Computed values

compound, space group, system, functional, remark, result
amorphous 2:1:1 indium-gallium-zinc oxide, -, "Ga atom (bonded to 4 O; 2.71 Å from the defect) at an O vacancy (charge +2; the missing O was bonded to 2 Ga and 1 Zn; nearest metals Ga at 1.8 Å, Zn at 1.9 Å, Ga at 2.7 Å, Ga at 2.7 Å and Ga at 3.4 Å)", r2SCAN, "not checked against measurements; a learned potential made the glass; without the cell's charged background, about 0.2 eV higher per unit of positive charge; with the core hole its sign may differ", "initial-state ΔBE(Ga 1s) vs. the Ga mean in the defect-free film 0.01 eV; Ga 1s binding energy shift in the initial-state approximation, relative to the same atom without the defect -0.02 eV"
amorphous gallium zinc oxide with an atomic Ga:Zn ratio of 1:5, -, "Zn atom (bonded to 3 O; to 4 O without the defect; 2.44 Å from the defect) at an O vacancy (charge 0; the missing O was bonded to 1 Ga and 3 Zn; nearest metals Zn at 1.6 Å, Ga at 1.6 Å, Zn at 2.4 Å, Zn at 2.4 Å and Ga at 3.2 Å)", r2SCAN, not checked against measurements; a learned potential made the glass; with the core hole its sign may differ, "initial-state ΔBE(Zn 1s) vs. the Zn mean in the defect-free film 0.49 eV; Zn 1s binding energy shift in the initial-state approximation, relative to the same atom without the defect 0.72 eV"
4H-carborundum, -, "B_{Si}–C_{Si} complex, 4H polytype, charge 0, spin 1/2, on the quasi-cubic site of Si and the quasi-cubic site of Si, about C1 symmetry, nucleus: Si with 4 C at 1.87 to 1.90 Å, 1.9 Å from the atom with the most spin", HSE06, the isotropic part lacks core polarization, ²⁹Si isotropic hf coupling (Axx + Ayy + Azz)/3 33.3 MHz; anisotropic HF interaction constant b for ²⁹Si (defined by A∥ = a + 2b) 0.74 MHz
cubic RhAl (rhodium aluminide), Pm-3m, "(110)[001] shear loading, all other σij = 0", RPBE, the same calculation in r2SCAN missed its lab check; in r2SCAN an instability sets in before the peak, ideal shear strength (first maximum of the true stress) 14.5 GPa
(methylcyclopentadienyl)trimethylplatinum on pristine aluminum (111), -, 0.91 intact molecules per nm², r²SCAN+rVV10, "at best metastable, as a reacted form is lower in r2SCAN+rVV10", closest-contact distance between adsorbate H and surface Al atoms not bonded to each other 2.86 angstrom; maximum change in Pt–C bond length upon adsorption 0.019 angstrom
amorphous indium gallium oxide with an atomic In:Ga ratio of 1:5, -, "O atom (bonded to 1 In and 2 Ga at 1.85 to 2.14 Å), quenched structure 3, no defects", r2SCAN, such values missed their lab check; a learned potential made the glass, ¹⁷O quadrupolar coupling constant C_Q 5.50 MHz; asymmetry ηQ of the quadrupole coupling tensor 0.30
Pt(CH3)2(cod) adsorbed on Pt(111), -, "cod: 1,5-cyclooctadiene", detailed balance with unit sticking on optB88-vdW//rev-vdW-DF2, the same calculation in rev-vdW-DF2 missed its lab check on binding energies, common logarithm of the desorption rate coefficient k_des in s⁻¹ at 200 °C -4.1; common logarithm of the desorption rate coefficient k_des in s⁻¹ at 300 °C -0.2; common logarithm of the desorption rate coefficient k_des in s⁻¹ at 400 °C 2.6
hexagonal lanthanum sesquioxide, -, "N_{O}–Sr_{La} complex, charge +3, spin 1/2, on the O site with 4 La at a mean 2.39 Å, about C1 symmetry, nucleus: O with 1 N at 1.35 Å, 1 Sr at 2.45 Å and 3 La at 2.52 to 3.26 Å, 1.35 Å from the atom with the most spin, mean of 2 alike", r²SCAN on HSE06 geometries, -, eQV_zz/h at the ¹⁷O nucleus -12.1 MHz; spin-up minus spin-down electron count in the atom's Voronoi cell 0.190 electrons
wurtzite Al0.67Sc0.33N(0001) thin-film capacitor with its top and bottom Mo(110) electrodes shorted together, -, "8 cation planes thick, ordered alloy with zigzag chains of the rarer cation, bcc Mo strained to fit the film, abrupt single-domain model, with Hf in place of all the outermost cations at its top interface", r²SCAN+rVV10, not checked against measurements, "difference in average electron barrier height of the two interfaces (polarization up minus down) -0.22 eV; energy difference between polarization states (up minus down) -1.28 J/m²; voltage on the top electrode that equalizes the depths of the two ferroelectric wells, to first order 0.59 V"
first transition state in the aqueous cleavage of the Si-O bond of Si(OH)3-OGa(OH)2(H2O) (a cluster model of a silicate of Ga) by water (helped by H3PO4), -, "3 further explicit waters, etchant at 1 mol/L, associative path; at this point: Si-O forms and 2 H transfers", B3LYP-D4/C-PCM, -, length of the Si–O bond to the leaving group 1.701 angstrom; magnitude of the imaginary frequency ν‡ 615 cm-1; length of the partially formed Si-O bond 1.872 angstrom; entering group–reaction centre–leaving group angle 85 degrees
"layered hexagonal GaN doped with 8.33 cat% In, held flat", -, "epitaxially strained to the (0001) plane of the wurtzite phase at -1% biaxial strain, single Ga44In4N48 SQS", HSE06 on r²SCAN+rVV10 geometries, not checked against measurements, "VBM relative to the wurtzite film's VBM (anion-aligned) -0.10 eV; ΔEc (conduction-band edge minus that of the wurtzite film, anion-referenced) 0.12 eV"
amorphous 4:1:1 indium-gallium-zinc oxide, -, "O atom (bonded to 3 In and 1 Zn; 3.36 Å from the defect) at interstitial H (charge +1; as a hydroxyl; nearest metals Zn at 2.5 Å, In at 2.6 Å, In at 2.6 Å, In at 3.3 Å and Zn at 3.4 Å)", LAK on r²SCAN geometries, such values missed their lab check; a learned potential made the glass, ¹⁷O quadrupolar coupling constant C_Q -2.68 MHz